PBE0-D3(BJ)//ωB97X-D3(BJ) run on gas-phase reaction e + WF5(NiPr2) → WF4(NiPr2) + F⁺ + 2e (remark: not checked against measurements) finished: thermodynamic threshold (T = 0 K) = 21.77 eV
PBE0-D3(BJ)//ωB97X-D3(BJ) run on gas-phase BCl2⁺ production via e⁻ + BCl2(NC4H8) → BCl2⁺ + NC4H8 + 2e⁻, ligand: pyrrolidino (remark: not checked against measurements) finished: thermodynamic threshold (T = 0 K) = 12.66 eV
CCSD(T)//ωB97X-D3(BJ) run on gas-phase dissociative ionization e⁻ + TaEtCl3 → TaCl3 + C2H5⁺ + 2 e⁻ (remark: not checked against measurements; a ground state's spin is unsure) finished: thermodynamic threshold (T = 0 K) = 10.74 eV
B2GP-PLYP-D3(BJ)//ωB97X-D3(BJ) run on electron-impact ionization of the gaseous pyridine adduct of WOCl4 yielding the pyridine cation, neutral WOCl4 and 2 electrons, py: pyridine (remark: not checked against measurements) finished: thermodynamic threshold (T = 0 K) = 10.31 eV